Computed values

| Compound | Symmetry | System | Functional | Total magnetic moment per atom [μ_B/atom] |
|---|---|---|---|---|
| TiTaCo4Ni2 | Pmm2, No. 25 | - | LDA | 0.00 |
| Cs2CuNiCl6 | P-3m1, No. 164 | - | r2SCAN+rVV10 | 0.30 |
| Co2OS | Pmmn, No. 59 | lattice parameters set to Mg2OS values | PBEsol | 0.97 |
| Sr2VSe4 | I4/mmm | - | PBEsol | 0.15 |